crystal	functional	remark	barrier height ΦBn [eV]	barrier height ΦBp [eV]
NdSb (100)/KN3 (112)	r2SCAN+rVV10 with HSE06 band edges	this method failed a lab check: a barrier's change between two metals on one substrate; 4f levels left out	2.10	3.42
P63/mmc RhTe(10-11) on Fm-3m CaF2(111)	r2SCAN+rVV10 with HSE06 band edges	this method failed a lab check: a barrier's change between two metals on one substrate	3.80	5.69